Computed values

According to DFT (r2SCAN), the Fe-Pt-Ga compound Fe₂PtGa (#123) has a density of states at the Fermi level of 0.55 per eV per atom.
At the DFT (r2SCAN) level, nickel iridium antimonide (NiIrSb) (#129) shows a density of states at the Fermi level of 0.12 per eV per atom.